When Te on V's site in V2Te2O9 (P21/c) (site 4e at -0.0 0.25 0.04) is calculated with r²SCAN with HSE06 band edges, the no. of unpaired e⁻ (charge +1) is 0.00, the no. of unpaired e⁻ (charge 0) is 1 and the no. of unpaired e⁻ (charge -1) is 0.00. When hexagonal SnSeS (P63mc) is calculated with r²SCAN+rVV10, the energy cost of exfoliation per unit area (ΔE_exf) is 16.9 meV/Å^2, the E_exf is 68 meV per atom and the vacuum potential jump across the isolated layer is 0.30 eV. We ran r²SCAN+rVV10 on the (10-14) face of rhombohedral NdCsTe2 (R-3m) (Te-terminated, with CsNd beneath) (remark: 4f levels left out) and found that its average surface stress (f_xx + f_yy)/2 (positive in tension) is 0.3 N/m. When monoclinic SnCdCu2Se2S2 (C2) is calculated with r²SCAN with HSE06 band edges, the p-type limit of E_F − E_V is 0.12 eV and the n-type pinning energy below the conduction band minimum is 0.12 eV. When monoclinic BiSbAs (C2/m) is calculated with r²SCAN+rVV10, the theoretical energy gap is 0.00 eV. When In on Cd's site in Cd2ZnTe2Se (Cmc21) (in the growth that favours it most) is calculated with r²SCAN+rVV10 with HSE06 band edges (remark: further charges may be stable), the defect formation enthalpy with the Fermi energy at midgap is 0.07 eV. When the (100) face of orthorhombic IrCr2B2 (Pnnm) (Cr-terminated, with IrB2 beneath) is calculated with r²SCAN, the Cr magnetic moment (topmost sites, within atomic spheres) is 3.41 μB. When Ni_{Ta} in rhombohedral Ta4Ag2O11 (R-3c) (6b site (0, 0, 0), in equilibrium with the compound's decomposition products) is calculated with r²SCAN with HSE06 band edges, the defect formation enthalpy with the Fermi energy at midgap is 0.73 eV.